Simulation summary

- trigonal BaBi2CdMg [P3m1]: r2SCAN+rVV10 per-atom electron population of the occupied Bi(6p) states 4.8, mean energy of the filled bismuth 6p states measured from the valence band edge -2.01 eV